First-principles data

At the Slack's formula on r²SCAN's elastic constants level, orthorhombic CaH6Sr2 in Pnma, no. 62 shows a phonon thermal conductivity at T = 300 K (Slack model) of 2.3 W/(m K).

According to Slack's formula on r²SCAN's elastic constants, Ba3Sr6La6Al6Re4O35 in Immm has a phonon thermal conductivity at T = 300 K (Slack model) of 5.0 W/(m K).

At the Slack's formula on r²SCAN's elastic constants level, BeB9O13(OH)3 in P1 shows a phonon thermal conductivity at T = 300 K (Slack model) of 37.5 W/(m K).